At the DFT (r2SCAN) level, hexagonal Zr₃IrAu₂Al₃ (P6̄2m) shows an electrons per atom (filled shells, Al 3p) of 2.5 and a band centre from the Fermi level (filled shells, Al 3p) of -3.21 eV.